DFT results

When Rb2OsCl4Br2 in I4/mmm is calculated with r²SCAN, the DOS within ~0.2 eV of E_F is 0.461 states/eV per atom, the spin polarization near the Fermi level is -100 % and the highest spin magnetic moment among all atomic sites is 1.539 Bohr magnetons.

We ran r²SCAN on a (010) film of LuNi (about 8 Å thick) and found that its DOS within ~0.2 eV of E_F is 0.683 states/eV per atom.